DFT results

Compound	Symmetry	Functional	Remark	Formation energy per atom [eV per atom]
tetragonal TaW$_8$	No. 139	SevenNet-0 (machine-learned potential)	-	-0.10
SrSnO3	R-3c	DFT (PBEsol)	-	-2.35
hexagonal Ru$_3$Ir	No. 194	hybrid DFT (HSE06)	doubtful: it includes the strain energy of another functional's geometry	-0.04
Bi2STeCl2	P3m1	rVV10	-	-0.73
tetragonal Nb$_2$VSi$_2$	No. 127	DFT (PBEsol)	-	-0.67
Ti3C2N	Immm	SevenNet-0 (machine-learned potential)	-	-1.25
rhombohedral AgPd$_4$Sn	No. 146	AM05	doubtful: it includes the strain energy of another functional's geometry	-0.29
monoclinic Ba$_8$GaFe$_3$Se$_4$	No. 8	SevenNet-l3i5 (machine-learned potential)	doubtful: it relaxed to a cell whose proportions differ from the given one's by over 8%	-0.90
hexagonal ScAuIn	No. 187	MACE-MPA-0 (machine-learned potential)	-	-0.57
tetragonal Zr$_2$Co$_2$Al	No. 127	DFT (PBEsol)	-	-0.45
tetragonal Ag$_2$Cu$_7$	No. 139	SevenNet-0 (machine-learned potential)	-	0.05
orthorhombic HgMg$_2$ZnTe$_4$	No. 25	PET-OMat-S (machine-learned potential)	-	-0.59
Sc6Sn2S	P-3m1	MACE-MPA-0 (machine-learned potential)	-	-0.75
monoclinic Mg$_2$HfO$_4$	No. 12	DFT (r2SCAN)	-	-3.24
CaGaAl2	Pnma	PET-OMAD-S (machine-learned potential)	-	-0.31
tetragonal Ca$_2$RhPd$_3$Ge$_4$	No. 115	hybrid DFT (HSE06)	-	-0.80
TlInF3	C2/m	hybrid DFT (HSE06)	doubtful: it includes the strain energy of another functional's geometry	-2.14
orthorhombic NaNiO$_2$ (sodium nickel oxide)	No. 59	hybrid DFT (HSE06)	doubtful: it includes the strain energy of another functional's geometry	-1.16
trigonal CsKCd$_2$Sb$_2$	No. 164	DFT (r2SCAN)	-	-0.52
hexagonal Zr$_{12}$C$_6$AsP$_2$Se$_3$	No. 189	r2SCAN+SOC	-	-1.33
orthorhombic BaCa$_2$Zn$_{11}$	No. 71	SevenNet-0 (machine-learned potential)	-	-0.25
orthorhombic TiTa$_5$W$_6$	No. 71	DFT (PBEsol)	-	-0.07
tetragonal Nb$_8$Ru	No. 139	PET-OMat-S (machine-learned potential)	-	-0.11
W2GeSi3	P21/m	DFT (r2SCAN)	-	-0.18